Formula	System	Theory	Remark	out-of-plane IR intensity per cell [km/mol]
α-cristobalite SiO₂(101) slab bearing 4.9 single silanols (≡Si-OH) per square nanometer of surface	band of the rock of CH3 bonded to C (the 4th highest in wavenumber of 5 such; one mode per cell) at the reacting site after the step O-SiMe3* + [AlMe2(OiPr)]2 → O-Al2Me3(OiPr)2* + SiMe4 (earlier: SiMe3(NMe2) binds at O-H and loses NMe2 as HNMe2), 1.6 nm² cell	r²SCAN+rVV10	not checked against measurements; the product may have lower forms	0.4